Simulation summary

With SevenNet-l3i5 (machine-learned potential), we obtain for Sr2Pd (space group I4/mmm) a ΔEf of -0.47 eV atom⁻¹.

Calculations on LiBeZrAu (space group F-43m) with SCAN+rVV10 yield a ΔEf of -0.48 eV atom⁻¹.